DFT results

[HSE] BaRhGa (P4/nmm): DOS within ~0.2 eV of E_F = 0.227 states/eV per atom, isotropic shear modulus μ (Hill approximation) = 17.99 GPa, E_Hill = 42.51 GPa, elastic stiffness constant C11 = 92.71 GPa, elastic stiffness constant C12 = 30.65 GPa, elastic stiffness constant C13 = 8.59 GPa
[LDA] P2Te2O7 (C2/m): theoretical band-gap energy = 1.05 eV